Simulation summary

According to DFT-HSE06, LiWSbO6 [R3] has a calculated minimum direct band gap of 4.45 eV and a calculated SOC-corrected band gap of 4.05 eV. At the r2SCAN+rVV10 level, AgCuMgAlSe4 [I-4] (wavelength: 1064, thickness: 10) shows a CIELAB red–green component of -1, a CIELAB yellow-blue coordinate b* of -7, a C*_ab of 7, a flat-surface absorptance averaged over the solar spectrum of 77 %, a visible light transmittance of a film 10 nm thick of 88 % and a spectral bandwidth of optical hyperbolicity of 0.00 eV. According to r2SCAN+rVV10, Be4VS5 [P3m1] has a ΔH_f of -1.17 eV/atom. At the r2SCAN+rVV10 level, LaVSb3 [Pbcm] shows an atomic volume of 25.9 Å^3/atom.